{"formula": "monoclinic (P21/c) ZrO2 with Gd on 6.25% of the cation sites and compensating vacancies on 1.56% of the O sites", "case": "clamped to the polar phase's (001) plane at -1% biaxial strain, in its own lowest orientation, one quasi-random Zr30Gd2O63 cell", "xc": "HSE06 on r²SCAN+rVV10 geometries", "remark": "not checked against measurements", "ΔE vs. polar Pca21 film [meV per formula unit]": -35.1}
{"formula": "the gas-phase dissociative ionization e⁻ + SnF4(NCMe) → SnF3(NCMe)⁺ + F + 2 e⁻", "case": "NCMe: acetonitrile", "xc": "r²SCAN-D4//ωB97X-D3(BJ)", "remark": "not checked against measurements", "thermodynamic energy threshold E_thr at 0 K [eV]": 12.15}
{"formula": "amorphous fluorinated silicon oxide (SiOF) with 7 at.% fluorine (simulation cell Si36F8O68)", "case": "reaction Si-F + HCl → Si-Cl + HF of one molecule with one Si-F bond, mean of representative bonds, n = 3", "xc": "r²SCAN+rVV10", "remark": "this method missed its lab check on reaction energies; the glass is a bond-switching model", "overall reaction energy from the separated molecule and glass to the reacted glass and gaseous by-product (negative if exothermic) [eV]": 0.63}
{"formula": "wurtzite AlN", "case": "Ge substitutional on Al (GeAl), net charge -1 per defect, number density 1 x 10^20/cm^3, scattering by free charge carriers excluded", "xc": "PBEsol (partly with r²SCAN force constants) + T-matrix and Boltzmann transport", "remark": "the same calculation in r2SCAN missed its lab check on dopants that give free carriers; the defect's scattering is probably a little low", "mean phonon scattering rate at 2 THz due solely to defect-induced IFC changes [ns⁻¹]": 9.6, "mean phonon scattering rate at 3 THz due solely to defect-induced IFC changes [ns⁻¹]": 270, "mean phonon scattering rate at 4 THz due solely to defect-induced IFC changes [ns⁻¹]": 200, "mean phonon scattering rate at 6 THz due solely to defect-induced IFC changes [ns⁻¹]": 82, "mean phonon scattering rate at 8 THz due solely to defect-induced IFC changes [ns⁻¹]": 110, "mean phonon scattering rate at 12 THz due solely to defect-induced IFC changes [ns⁻¹]": 110}
{"formula": "CoCp(CO)2 adsorbed on bare NiAl(110)", "case": "intact molecule, surface coverage 1.08 nm^-2", "xc": "r²SCAN+rVV10", "d_min(Co_ads-Al_surf) [Å]": 2.48, "d_min(C_ads-Ni_surf) [Å]": 1.87, "maximum change in Co–C bond length upon adsorption [Å]": 0.179, "maximum change in C–O bond length upon adsorption [Å]": 0.033, "largest-magnitude change in C-C bond length on adsorption (signed) [Å]": -0.021}
{"formula": "Zr3Al", "sg": "Pm-3m", "case": "interstitial O", "xc": "r²SCAN + defect scattering theory", "remark": "not checked against measurements", "specific residual resistivity (dilute limit) [μΩ cm per at.%]": 28.1}
{"formula": "gaseous 2,4-dimethyl-1,3-pentadiene (Hdmpd)", "case": "C atom (bonded to 2 H and C), free molecule", "xc": "HSE06 ΔSCF on r²SCAN+rVV10 geometries", "C 1s binding energy (referenced to the vacuum level, calibrated to one measured line) [eV]": 289.44, "XPS chemical shift of C 1s vs. C bonded to 4 H in CH4(g) [eV]": -1.40}
{"formula": "gaseous ZrI", "case": "name: zirconium monoiodide", "xc": "B2GP-PLYP-D3(BJ)//ωB97X-D3(BJ)", "remark": "not checked against measurements; a ground state's spin is unsure; spin-contaminated; probably a little low, as the bonds to iodine come out too short", "EA (vertical) [eV]": 1.07}
{"formula": "OH-terminated amorphous Al2O3 (7.2 OH nm⁻²)", "case": "diethyl disulfide adsorbed, surface cell area 1.11 nm², p = 10 Pa", "xc": "transition-state theory on r²SCAN+rVV10", "remark": "not checked against measurements; one patch of a glass that a learned potential made; the slab has a lower form", "lg θeq for molecular adsorption at 250 °C, with no reactions considered": -3.5}
{"formula": "the transition state for diffusion of N into the Ni/Si-terminated NiSi(111) surface", "case": "axes b < a < c, the most weakly bound atom of an adsorbed layer of 10.4 N atoms/nm² (8 per cell), with the others left on the surface, between its most stable site up to 2.15 Å deep and that 2.15 to 4.3 Å deep", "xc": "rev-vdW-DF2", "remark": "a whole plane shifted sideways, so it may depend on the slab's size", "N height above the topmost atoms of the clean surface [Å]": -2.89, "d_min(N–Si) [Å]": 1.80, "d_min(N–Ni) [Å]": 1.97, "minimum separation between this N and the remaining N adatoms [Å]": 3.21, "Bader charge on N [e]": -1.81}
{"formula": "gas-phase dissociative electron attachment e⁻ + MgEt(OH) → Mg(OH)⁻ + C2H5", "xc": "r²SCAN-D4//ωB97X-D3(BJ)", "remark": "not checked against measurements", "thermodynamic energy threshold E_thr at 0 K [eV]": 1.09}
{"formula": "otherwise H-passivated Si(001)-2×1 surface", "case": "reaction SiH2CH3* + H* → SiH2* + CH4(g) (elimination from an adsorbed fragment; the group's CH3 leaves with the other site's H) at neighbouring atoms of two dimers in one row (Ge-SiH2CH3 and Ge-H), 2.36 nm² slab cell", "xc": "rev-vdW-DF2//r²SCAN+rVV10", "remark": "not checked against measurements; the path's product lies well above the lowest", "reaction energy to the separated products [eV]": 1.87, "surface reaction energy excluding product desorption [eV]": 1.73, "energy needed to release the adsorbed product into the gas phase [eV]": 0.14}
{"formula": "the gas-phase dissociation ZnEt(SiMe3)⁺ → ZnEt⁺ + SiMe3", "xc": "ωB97M-V//ωB97X-D3(BJ)", "remark": "not checked against measurements", "E_diss at 0 K [eV]": 2.40}
{"formula": "amorphous In-Ga-Zn oxide (In:Ga:Zn = 1:1:4)", "case": "Zn atom (bonded to 4 O; 3.59 Å from the defect) at an O vacancy (charge +2; the missing O was bonded to 1 Ga and 3 Zn; nearest metals Zn at 1.8 Å, Zn at 2.3 Å, Zn at 2.3 Å, Ga at 2.3 Å and Ga at 3.2 Å)", "xc": "LAK on r²SCAN geometries", "remark": "such values missed their lab check; a learned potential made the glass; includes a lasting rearrangement of the glass", "⁶⁷Zn quadrupolar coupling constant C_Q [MHz]": 16.6}
{"formula": "V_O–H complex near the a-HfO2/a-InGaZn4O7 interface", "case": "2.7 Å into the a-InGaZn4O7 from interface 1", "xc": "HISS", "remark": "one site in one model; includes a wider rearrangement of the stack; a lower structure may be missing; not checked against measurements", "binding energy of H relative to a free H atom (positive if bound), Fermi level at the CBM of amorphous InGaZn4O7 [eV]": 2.61}
{"formula": "alpha-GaN", "case": "Na substitutional on Ga (NaGa), charge +1, spin 3/2, about C3v symmetry, nucleus: Na with 4 N at 2.22 to 2.23 Å, part of the defect, 2.23 Å from the atom with the most spin", "xc": "DFT-HSE06", "²³Na NQCC [MHz]": -2.34, "asymmetry parameter of the electric-field-gradient (EFG) tensor": 0.00, "spin-up minus spin-down electron count in the atom's Voronoi cell [electrons]": 0.071, "s-orbital spin population in the atom's PAW sphere [electrons]": -0.006, "p-orbital spin population in the atom's PAW sphere [electrons]": 0.028}
{"formula": "Ga2Cd2Sr", "sg": "#139", "case": "geometry optimized at the r²SCAN level", "xc": "r²SCAN + spin-orbit coupling + Boltzmann transport with a constant mean free path", "remark": "not checked against measurements", "transverse orbital magnetoresistance Δρ/ρ at Bλ = 100 T nm (averaged over three axes) [%]": 0.85, "transverse orbital magnetoresistance Δρ/ρ at Bλ = 1000 T nm (averaged over three axes) [%]": 29, "orbital Δρ/ρ (B ∥ I, three-axis average, Bℓ = 100 T nm) [%]": 0.26, "orbital Δρ/ρ (B ∥ I, three-axis average, Bℓ = 1000 T nm) [%]": 8.6}
{"formula": "TiBr4 on mono-H-terminated Si(100)-(2×1), both dimer atoms carrying one H each", "case": "intact molecule, surface coverage 0.85 nm^-2", "xc": "rev-vdW-DF2//r²SCAN+rVV10", "remark": "not checked against measurements", "adsorbate binding energy Eb (more negative = stronger binding) [eV]": -0.38}
{"formula": "CuAl2", "sg": "I4/mcm", "case": "P trapped at a vacancy of Al, P next to 2 Cu and 4 Al", "xc": "PBEsol on rescaled r²SCAN geometries", "remark": "not checked against measurements", "interstitial P–vacancy binding energy without zero-point correction (positive = attractive) [eV]": 2.11, "vacancy trap binding energy for the phosphorus interstitial (attraction positive, r2SCAN ZPVE included) [eV]": 2.12}
{"formula": "m-HfO2", "case": "In substitutional on Hf (InHf), defect charge of -1", "xc": "DFT-r2SCAN", "In displacement from the ideal lattice site [Å]": 0.05}
{"formula": "wurtzite AlN with Ca on 8.33% of the cation sites and Zr on 8.33% of the cation sites", "case": "(0001) film at +3% biaxial strain, one quasi-random Al40Ca4Zr4N48 cell, single domain", "xc": "DFT-r2SCAN", "remark": "the same calculation in r2SCAN+rVV10 missed its lab check", "effective piezoelectric coefficient d33,f of a clamped film along the film normal [pm/V]": 10.93}
{"formula": "amorphous multicomponent oxide with In, Ga and Zn cations in a mole ratio of 4:2:3", "case": "In atom (bonded to 6 O at 2.10 to 2.38 Å), no defects, quench #4", "xc": "DFT-r2SCAN", "remark": "such values missed their lab check, which had only other elements; a learned potential made the glass", "¹¹⁵In quadrupolar coupling constant C_Q [MHz]": -162, "EFG tensor asymmetry": 0.15}
{"formula": "elementary step W(CH3)* + * → W(CH2)* + H* on tetragonal WSi2(112) with Si termination", "xc": "optB88-vdW//rev-vdW-DF2", "remark": "this method puts whole depositions too far uphill", "reaction energy with each species adsorbed separately [eV]": 0.01}
{"formula": "gas-phase reaction PH2(OiPr) → PH3 + Me2CO", "xc": "transition-state theory on ωB97M-V//PBE0-D3(BJ)", "remark": "not checked against measurements", "log10 of the high-pressure-limit rate constant in s⁻¹ at 200 °C": -21.0, "log10 of the high-pressure-limit rate constant in s⁻¹ at 300 °C": -15.0, "log10 of the high-pressure-limit rate constant in s⁻¹ at 400 °C": -10.8}